Simulation summary

We ran DFT-PBE on a (11-20)-oriented α-LiGaO2 surface (film 7.2 angstroms in thickness) and found that its electron affinity is 3.19 eV. We ran DFT-PBE on the (0001) face of hexagonal Mg3Au intermetallic [P6_3/mmc] (film 4.2 angstroms in thickness) and found that its density of states within about 0.2 eV of the Fermi level is 0.411 states/eV per atom. When the (100) face of orthorhombic SrCl2 (strontium chloride) [Pnnm] (film 16.5 angstroms in thickness) is calculated with DFT (r2SCAN), the surface energy is 0.29 J/m². We ran DFT (LDA) on GeBiSbTe4 [P21/m] (remark: doubtful: it includes the strain energy of another functional's geometry) and found that its formation energy is -0.14 eV per atom.